First-principles data

DFT-HSE06 run on Ruddlesden-Popper Ba2SnO4 (I4/mmm) finished: calculated least direct gap = 4.72 eV
DFT-r2SCAN run on osmium ditelluride (No. 58) finished: shear modulus = 85 GPa, Young's modulus = 210 GPa
Boltzmann equation in r²SCAN, with Zn's mass set to 170 run on ZnAlAsS (No. 160), temperature: 300, mass of: Zn, mass: 170.0 finished: share of the lattice thermal conductivity that is tunnelling between modes at 300 K by the Boltzmann equation in r2SCAN, with one element's mass changed = 0.00 %, share of the heat-carrying phonons' scattering that is by four-phonon collisions at 300 K by the Boltzmann equation in r2SCAN, with one element's mass changed = 11.0 %, free path beyond which half of the heat is carried at 300 K by the Boltzmann equation in r2SCAN, with one element's mass changed = 77.2 nm, lattice thermal conductivity along a at 300 K by the Boltzmann equation in r2SCAN, with one element's mass changed = 13.59 W/(m K), lattice thermal conductivity along b at 300 K by the Boltzmann equation in r2SCAN, with one element's mass changed = 13.59 W/(m K), lattice thermal conductivity along c at 300 K by the Boltzmann equation in r2SCAN, with one element's mass changed = 9.61 W/(m K)
DFT-r2SCAN run on Cu2Mn3TiS8 (No. 166) finished: shear modulus = 34 GPa, Young's modulus = 90 GPa
DFT-r2SCAN run on BaSr3O4 (Pm-3m) finished: lattice thermal conductivity along a at 300 K by the Boltzmann equation in r2SCAN = 4.03 W/(m K), lattice thermal conductivity along b at 300 K by the Boltzmann equation in r2SCAN = 4.03 W/(m K), lattice thermal conductivity along c at 300 K by the Boltzmann equation in r2SCAN = 4.03 W/(m K), free path beyond which half of the heat is carried at 300 K by the Boltzmann equation in r2SCAN = 22.7 nm, mean lattice thermal conductivity with one isotope of each element at 300 K by the Boltzmann equation in r2SCAN = 4.04 W/(m K), share of the heat-carrying phonons' scattering that is by four-phonon collisions at 300 K by the Boltzmann equation in r2SCAN = 15.0 %
DFT-r2SCAN run on CuMnTiS4 (No. 74) finished: energy of formation = -1.08 eV per atom
DFT-r2SCAN run on Rb2Zn3O4 (C2/c), (20-1) surface finished: surface energy = 0.59 J/m²
DFT-HSE06 run on AgCdGaTe3 (No. 8) finished: energy of formation = -0.44 eV per atom
DFT-r2SCAN run on Sc2SiAs (Cmcm) finished: net moment = 0.00 μB per atom
r²SCAN+rVV10 run on Y3InTe2 (No. 71) finished: energy of formation = -1.27 eV per atom
the bands' velocities (r²SCAN, with PBEsol's spin-orbit correction) run on η-Hf3N2 (R-3m), spin-orbit: if heavy finished: plasma energy in r2SCAN, with any correction for spin-orbit coupling = 3.49 eV
DFT-r2SCAN run on CaCu10Zn2(133) surface (No. 69) finished: surface energy = 1.42 J/m²
DFT-HSE06 run on molybdenum dinitride (No. 187) finished: calculated band gap = 1.25 eV
DFT-r2SCAN run on Cu3TaSe2S2(110) surface (No. 35) (remark: may be polar) finished: surface energy = 0.67 J/m²
r²SCAN+rVV10 run on AlGeTe3 (No. 148) finished: density = 5.43 g/cm³, energy above competing phases = -6 meV/atom, cohesive energy = 3.36 eV/atom
DFT-r2SCAN run on Sc2ZrN2 (No. 71) finished: calculated band gap = 0.00 eV
DFT-r2SCAN run on Sr2La2O5 (No. 63) finished: net moment = 0.00 μB per atom
DFT-r2SCAN run on SrCu3As2 (No. 12) finished: density = 6.62 g/cm³, energy above competing phases = 5 meV/atom, cohesive energy = 3.71 eV/atom, states at Fermi level = 0.28 per eV per atom
DFT-r2SCAN run on Sc5Ge2(11-1) surface (No. 15) finished: surface energy = 1.33 J/m²
phonons at Γ and the response to a field (r²SCAN) run on α-tin tungstate finished: polar phonon's effective energy = 54 meV
Meep, on r²SCAN with the gap of HSE06 run on LiAlGeTe4 (No. 82) finished: wire-grid extinction ratio at 193 nm = 23.1 dB, wire-grid transmittance at 193 nm = 29 %
Slack's formula on r²SCAN's elastic constants run on Cs2Te3 (Cmc21) finished: lattice thermal conductivity at 300 K by Slack's formula = 0.596 W/(m K)
Boltzmann equation in PET-OMat, on a structure that the potential relaxed and DFT didn't run on Bi2FeGaO6 (No. 146), temperature: 300 (remark: without scattering by spins) finished: mean lattice thermal conductivity at 300 K by the Boltzmann equation in a learned potential = 3.49 W/(m K), lattice thermal conductivity in its best direction at 300 K by the Boltzmann equation in a learned potential = 3.49 W/(m K), lattice thermal conductivity in its worst direction at 300 K by the Boltzmann equation in a learned potential = 3.48 W/(m K), ratio of the best direction's lattice thermal conductivity to the worst's at 300 K by the Boltzmann equation in a learned potential = 1.00, mean lattice thermal conductivity with one isotope of each element at 300 K by the Boltzmann equation in a learned potential = 3.49 W/(m K), lattice thermal conductivity along a at 300 K by the Boltzmann equation in a learned potential = 3.49 W/(m K)
DFT-r2SCAN run on RbBiSiS4 (P21/c) finished: energy of formation = -0.93 eV per atom